r²SCAN ΔSCF on r²SCAN+rVV10 geometries gives a C atom (in C9H21O3Ti; bonded to H, O and 2 C; one of 3 alike) of the adsorbed product of the step O-SiMe3* + Ti(OiPr)4 → O-Ti(OiPr)3* + SiMe3(OiPr) (earlier: SiMe3(NMe2) binds at O-H and loses NMe2 as HNMe2) on OH-terminated α-cristobalite SiO2(101) bearing 4.9 single Si–OH groups per square nanometer (coverage 0.61 per nm²) (remark: not checked against measurements; the product may have lower forms) a core-level C 1s binding-energy shift (relative to C bonded to H, O and 2 C in gaseous Ti(OiPr)4) of 0.40 eV, an initial-state part of the C 1s shift (relative to C bonded to H, O and 2 C in gaseous Ti(OiPr)4) of 0.91 eV and a final-state (screening) part of the C 1s shift (relative to C bonded to H, O and 2 C in gaseous Ti(OiPr)4) of -0.51 eV. HSE06 ΔSCF on r²SCAN+rVV10 geometries predicts that a C atom (in a molecule with no bond to the surface; bonded to O and 2 C; one of 6 alike) of intact adsorbed Ir(acac)3 on hydroxylated α-Al2O3(0001) surface with 15.3 bridging OH groups per nm² (coverage 0.73 per nm²) (remark: not checked against measurements) has a core-level C 1s binding-energy shift (relative to C bonded to O and 2 C in gaseous Ir(acac)3) of -0.46 eV.